Simulation summary

At the rev-vdW-DF2//r2SCAN+rVV10 level, the etch step CH3F(g) → CH3 (on 3 Ti) + F (on 3 Ti) (CH3F breaking its C-F bond) on bare Ti(0001) (1.19 nm² cell) (remark: not checked against measurements; its electronic state is in doubt; r2SCAN+rVV10's magnetism here may be an artefact) shows a binding energy of the reactant on the surface before reaction (negative if bound) of -0.46 eV and an energy of the product relative to the separated reactants of -4.23 eV.
At the LAK on r2SCAN geometries level, an O atom (neighbours Ga at 1.84 Å (which has 3 O), Zn at 1.92 Å (4 O), Zn at 1.95 Å (4 O); 3.33 Å from the defect) at an O vacancy holding one H (charge 0; as H on metal; the missing O was bonded to 2 Ga and 1 Zn; nearest metals Ga at 1.6 Å, Ga at 2.0 Å, Zn at 2.2 Å, Ga at 3.3 Å and Ga at 3.5 Å) in amorphous Ga-Zn oxide (Ga:Zn = 1:1) (remark: a learned potential made the glass; it may ionize in a larger cell; this form is never the stable one in HSE06) shows a s contribution to the local spin moment in the PAW sphere of 0.007 electrons and a p spin population ρp inside the atom's PAW sphere of 0.049 electrons.
At the ωB97M-V/SMD//B3LYP-D4 with 12 explicit outer waters level, the neutral complex [WO(OH)3(H2O)2] in water (geometry: octahedral, multiplicity: 2) shows an average net IAO charge on all outer waters combined of 0.08 e.
According to DFT-r2SCAN, an O atom (of a hydroxyl; neighbours Ga at 1.97 Å (which has 4 O), Zn at 2.00 Å (4 O), Zn at 2.08 Å (4 O); H at 1.013 Å; 1.01 Å from the defect) at interstitial H (charge +1; as a hydroxyl; nearest metals Ga at 2.5 Å, Zn at 2.6 Å, Zn at 2.6 Å, Zn at 2.7 Å and Zn at 2.7 Å) in amorphous In-Ga-Zn oxide (In:Ga:Zn = 1:3:2) (remark: such values missed their lab check; a learned potential made the glass; the sign means little, as η is near 1) has a nuclear quadrupole coupling constant C_Q of ¹⁷O of -3.51 MHz and an EFG tensor asymmetry of 0.91.
At the ωB97X-D3(BJ) level, the gas-phase silylation TS for Ga(CH3)3 + SiH2Cl2 → Ga(SiHCl2)(CH3)2 + CH4 (via the spin-singlet route) shows a distance between the H and C atoms of the bond being made of 1.54 Å and a Mayer bond order of the incipient H···C bond of 0.32.
According to HSE06 ΔSCF on r2SCAN geometries, an O atom (neighbours Ga at 1.91 Å (which has 4 O), In at 2.10 Å (6 O), In at 2.11 Å (5 O); 2.44 Å from the defect) at an O vacancy holding one H (charge -1; as H on metal; the missing O was bonded to 2 In and 2 Ga; nearest metals Ga at 2.0 Å, In at 2.1 Å, In at 2.2 Å, Ga at 2.2 Å and In at 3.5 Å) in amorphous In-Ga-Zn-O (In:Ga:Zn = 3:2:1) (remark: not checked against measurements; a learned potential made the glass; metals trap two of the electrons, and in HSE06 such forms are almost never as stable as charge +1; without the cell's charged background, about 0.2 eV higher per unit of positive charge) has a ΔBE(O 1s) relative to the O mean in the defect-free film of -0.69 eV.
At the r2SCAN+rVV10//rev-vdW-DF2 level, the decomposition AlCl2F* → AlClF* + Cl* over Al-terminated γ-TiAl(110) (remark: this method puts whole depositions too far uphill; the slab's lower magnetic state isn't used) shows a reaction energy with each species adsorbed separately of 0.32 eV.
According to transition-state theory on r2SCAN+rVV10 (no better than guessing on published processes), the initial uptake of tetrakis(dimethylamido)hafnium after the inhibitor butanal (100 Pa; a full layer wherever it stays) on bare Ru(0001) versus amorphous HfO2 with 6.7 OH per nm² (precursor at 10 Pa) (remark: this method missed its lab check on sticking probabilities; first steps on ideal surfaces, not a film's selectivity; one patch of a glass that a learned potential made; this approach missed its lab check on selectivity; uptake on HfO2 is rough; uptake on Ru(0001) may be too high) has a log10 of the Ru(0001)/HfO2 uptake rate ratio at 150 °C of -15.7, a log10 of the Ru(0001)/HfO2 uptake rate ratio at 250 °C of -14.8 and a log10 of the Ru(0001)/HfO2 uptake rate ratio at 350 °C of -14.1.
According to rev-vdW-DF2, the reaction Ni(iPr-amd)* + H* → Ni* + HiPr-amd* on Al/Ni-terminated NiAl(110) (HiPr-amd: N,N'-diisopropylacetamidine, iPr-amd: N,N'-diisopropylacetamidinate) (remark: the saddle is only one stage's, and another may be higher; a much lower path may exist; DFT didn't follow the whole path) has a breaking Ni-N bond distance at the TS of 1.99 Å, a length of the forming N-H bond in the transition state of 1.67 Å, a TS imaginary mode frequency with a frozen slab (absolute value) of 275 cm^-1, a q_Bader(ads) at the TS of -0.87 e and a zero-point energy correction to the forward activation energy of -0.09 eV.
According to ωB97M-V//ωB97X-D3(BJ), gaseous ZnMe(NiPr2) (name: (diisopropylamido)(methyl)zinc) (remark: the ion is at best metastable) has a Zn 4s character of the excess-electron orbital in the relaxed anion of 37 %, a C 2p character of the excess-electron orbital in the relaxed anion of 9 %, a C 2s character of the excess-electron orbital in the relaxed anion of 5 %, a share of the attached electron's orbital in the relaxed anion not accounted for by the isolated atoms' occupied shells of 40 % and a root-mean-square (RMS) radius of the orbital occupied by the extra electron in the geometry-optimized anion of 2.6 Å.
At the r2SCAN+rVV10 level, the reaction Mn(CO)2* + 2 Cl* → Mn vacancy + MnCl2(CO)2(g) at a top Mn atom (originally bonded to 5 Cl) on MnCl2 (10-14) (cell area 1.58 nm²) (remark: not checked against measurements; a state may be metastable; another spin state is close in energy) shows a desorption energy (E_des) of the etch product of 2.12 eV.
At the LAK on r2SCAN geometries level, an O atom (bonded to 1 In, 1 Ga and 1 Zn; 3.36 Å from the defect) at interstitial H (charge +1; as a hydroxyl; nearest metals In at 2.5 Å, Ga at 2.5 Å, In at 2.6 Å, Ga at 3.0 Å and Ga at 3.0 Å) in amorphous In-Ga-Zn-O (In:Ga:Zn = 1:2:1) (remark: such values missed their lab check; a learned potential made the glass; includes a lasting rearrangement of the glass) shows a nuclear quadrupole coupling constant C_Q of ¹⁷O of 5.29 MHz.
According to r2SCAN+rVV10, wurtzite Al0.75Sc0.25N with Zn on 8.33% of the cation sites and O on 8.33% of the anion sites (stress-free, single Al32Sc12Zn4N44O4 special quasirandom structure, lowest-barrier path found without constraints for polarization reversal in 48 formula units) has a volume per cation at the transition state of 22.94 Å^3, a c/a ratio in the transition-state geometry of 1.547 and a calculated band-gap energy (at the transition state) of 2.86 eV.
According to LAK, an N vacancy in a stack of monoclinic HfO2(010) between TiN(001) electrodes with 7.5 more O per nm² (depth in electrode 4.4 Å (from interface 1), coordination 6 Ti, sheet density 9.4×10¹³ cm⁻²) (remark: one site in one model; not checked against measurements) has a defect formation energy for electrons exchanged with the electrode Fermi level, with respect to N2 molecules of 3.03 eV.
According to CCSD(T)//ωB97X-D3(BJ), the gas-phase electron-impact dissociative ionization e + IrO2(OH) → IrO(OH)⁺ + O + 2e (remark: not checked against measurements; some of this molecule's thresholds have a large triples correction) has a thermodynamic threshold (T = 0 K) of 14.27 eV.
At the DFT-r2SCAN level, an In atom (bonded to 5 O; 3.83 Å from the defect) at interstitial H (charge -1; as a hydroxyl; nearest metals Ga at 2.4 Å, In at 2.6 Å, Ga at 2.9 Å, Ga at 3.0 Å and Ga at 3.1 Å) in amorphous In-Ga oxide (In:Ga = 1:1) (remark: such values missed their lab check, which had only other elements; a learned potential made the glass; metals trap two of the electrons, and in HSE06 such forms are almost never as stable as charge +1; includes a lasting rearrangement of the glass) shows a ¹¹⁵In C_Q of -157 MHz and an EFG tensor asymmetry of 0.13.
According to r2SCAN+rVV10//rev-vdW-DF2, Ru(10-11) with adsorbed HN(CH3)2 (remark: the same calculation in rev-vdW-DF2 missed its lab check on binding energies) has a harmonic Gibbs free energy of adsorption at 10 Pa and 200 °C of -0.41 eV, a harmonic Gibbs free energy of adsorption at 10 Pa and 300 °C of -0.16 eV and a harmonic Gibbs free energy of adsorption at 10 Pa and 400 °C of 0.09 eV.
According to r2SCAN+rVV10 on rescaled rev-vdW-DF2 geometries, O-doped W(100) (one substitutional dopant, site 3.1 Å below the surface) (off-site relaxation of O) (remark: the same calculation in rev-vdW-DF2 missed its lab check on pure metals) has an O-for-W substitutional energy with μ(O) = E(H2O, gas) − E(H2, gas) and μ(W) = E(solid W) per atom of 3.22 eV and a segregation energy E_seg with respect to the same type of site at a depth of 4.6 Å (negative if this site is favoured) of -0.41 eV.
According to a mean-field microkinetic model on r2SCAN+rVV10//rev-vdW-DF2 (worse than guessing on published processes), thermal atomic layer deposition of MoSi2 on Si-terminated tetragonal MoSi2(112) using Mo((CH3)3CN)2(N(CH3)2)2 followed by Si3H8 (doses: 10 Pa for 2 s then 100 Pa for 10 s, with 5 s purges) (remark: this model missed its lab check; growth from the precursor alone may be false; the model has no sink for the precursor's carbon, so any that stays limits growth; saturation is unsure, as dense layers rebuild the surface; no growth of MoSi2, with solid Si3N4 favoured; that may be false, as this functional puts deposition too far uphill) has a net Mo GPC at 100 °C of 0.00 atoms/nm², a net Si GPC at 100 °C of 0.00 atoms/nm², a net Mo GPC at 400 °C of 0.00 atoms/nm² and a net Si GPC at 400 °C of 0.00 atoms/nm².
According to harmonic transition-state theory on r2SCAN+rVV10//rev-vdW-DF2, CH3C(CH3)CH3* → CH3C(CH2)CH3* + H* on the Al-terminated RuAl(100) surface (remark: the same calculation in rev-vdW-DF2 missed its lab check on barriers) has a log10 k_fwd (s⁻¹) at 200 °C of -1.9, a log10 k_fwd (s⁻¹) at 300 °C of 0.8, a log10 k_fwd (s⁻¹) at 400 °C of 2.7 and a log10 of the reverse rate constant in s⁻¹ at 300 °C, per site at unit coverages of 5.8.
At the HSE06 at r2SCAN's lattice level, Cl_{i} in diamond cubic Si (C2 geometry, q = +1) (remark: further local modes may be missing) shows an average Cl–Si bond length (2 bonds of the defect Cl, 64-site supercell, single k-point) of 2.137 Å.
At the PBE0-D3(BJ)//ωB97X-D3(BJ) level, the removal of one hydrogen atom from an isolated SiH3(SH) molecule to leave SiH2(SH) (remark: not checked against measurements) shows a bond cleavage energy at 0 K of 3.61 eV.
At the ωB97M-V without VV10//ωB97X-D3(BJ) level, gaseous MoCl(NH2) (name: amidochloromolybdenum) (remark: not checked against measurements) shows a static isotropic electronic polarizability α_iso of 10.7 Å^3.
According to PBEsol ΔSCF on r2SCAN+rVV10 geometries, a surface In atom (bonded to 4 O, and to 2 F of the adsorbate; 1.3 Å below the adsorbate-free surface's top heavy atom) beside intact adsorbed WF6 on InGaZnO4 (amorphous, 6.9 surface OH per nm²) (at a coverage of 0.86/nm²) (remark: its lab check passed, but had no case like this; one small patch, and a learned potential made the glass; the surface is metastable, as it has a lower form; its calibration, in a metal, may not carry over; a bond of the surface opens) has an In 3d5/2 core ionization energy (relative to the vacuum level of the surface with no adsorbate, calibrated using one experimental peak) of 449.58 eV.
According to DFT-r2SCAN, an added potassium atom in amorphous SiOₓ at x = 1.5 (charge q = +1, average of all cells) (remark: the glass is a bond-switching model) has a net spin moment at the transition state of migration of 0 Bohr magnetons, a distance between K and the closest neighboring atom in the activated state of migration of 2.45 Å and an elastic strain energy of the glass network at the migration transition state of 0.69 eV.
At the RPBE//rev-vdW-DF2 level, CH2CH(a) → CH2(a) + CH(a) on the rhodium (211) surface shows an ETS − EIS, with the adsorbed reactant as initial state of 1.13 eV.
At the ωB97M(2)//PBE0-D3(BJ) level, the gas-phase reaction Nb(NtBu)(NEt2)3 → Nb(NtBu)(NHEt)(NEt2)2 + C2H4 (remark: not checked against measurements) shows an enthalpy of reaction at 298 K of 83.5 kJ/mol.
According to ωB97M-V/SMD//B3LYP-D4, the second intermediate in the aqueous cleavage of the Si-O bond of Si(OSiH3)3-OH (a cluster model of SiO2) by HF2⁻ (3 further explicit waters, etchant at 1 mol/L, associative path; at this point: adduct) has a Si–O(leaving group) Wiberg bond index of 0.47, an intrinsic atomic orbital partial charge on the central silicon atom of 1.90 e, an IAO partial charge of the leaving oxygen atom of -0.75 e and a Wiberg bond order of the new Si–F bond of 0.46.
According to r2SCAN+rVV10, octafluorocyclobutane adsorbed on α-cristobalite SiO2(101) with 2.4 OSiMe3 and 2.4 OH per nm² (non-dissociative adsorption, θ = 0.61 nm⁻²) (remark: distant slab atoms move, so it may depend on the cell's size; one of several forms of this termination) has a shortest nonbonded F···H distance between adsorbate F and surface H of 2.41 Å.
At the DFT-r2SCAN level, In-doped Si3Ge (P-4m2, 1.5×10²¹ cm⁻³, 4.17% of Si sites substituted) (ordered alloy, periodic array of neutral dopants, site beside 2 Si and 2 Ge, at the undoped r2SCAN lattice, site symmetry mm2) (remark: the same calculation in HSE06 missed its lab check; another form is close in energy, and other methods may prefer it) shows a relative change in the optical effective mass due to spin-orbit coupling for the undoped host at the same hole density in the rigid-band approximation of 2 %.
At the RPBE//rev-vdW-DF2 level, MoH2 adsorbed on Mo(110) (remark: the same calculation in rev-vdW-DF2 missed its lab check) shows a formation energy from bulk Mo and gaseous H2 of -0.02 eV.
At the r2SCAN on HSE06 geometries level, Mn_{Hf} in m-HfO2 (charge 0, spin 3/2, about C1 symmetry, nucleus: Hf with 7 O at 2.05 to 2.27 Å, 3.29 Å from the atom with the most spin) shows a spin density integrated over the atom's Voronoi cell of 0.005 electrons.